DFT results

r²SCAN-D4//ωB97X-D3(BJ) predicts that the gas-phase dissociative electron attachment e⁻ + GeMe2F2 → GeMeF2⁻ + CH3 (remark: not checked against measurements) has a thermochemical threshold at 0 K of 0.87 eV.
r²SCAN-D4//ωB97X-D3(BJ) gives the gas-phase dissociative electron attachment e⁻ + Ti(tBu)Cl3 → TiCl3⁻ + tBu (remark: not checked against measurements) a thermochemical threshold at 0 K of 0.14 eV.
PBE0-D3(BJ)//ωB97X-D3(BJ) predicts that the gas-phase dissociative ionization e⁻ + IrCp(PH3) → IrCp⁺ + PH3 + 2 e⁻ (remark: not checked against measurements) has a thermochemical threshold at 0 K of 8.90 eV.
CCSD(T)//ωB97X-D3(BJ) predicts that the dipolar dissociation (DD) channel e⁻ + AlHCl2 → Cl⁻ + [AlHCl]⁺ + e⁻ (gas phase) (remark: not checked against measurements) has a thermochemical threshold at 0 K of 8.96 eV.